Computed values

r²SCAN run on Zn2SnO4 (P4122) doped with F on 1.56% of the O sites (7.7×10²⁰ cm⁻³), ordered neutral dopants, site coordinated by 3 Zn + 1 Sn, undoped-host r2SCAN lattice, point symmetry 1, no SOC (remark: the same calculation in HSE06 missed its lab check; another form is close in energy, and other methods may prefer it) finished: free-carrier optical mass for light polarised along c (rigid-band host, equal electron concentration) = 0.403 mₑ, in-plane (⊥ c) electron optical mass for the rigid-band host at equal carrier concentration = 0.397 mₑ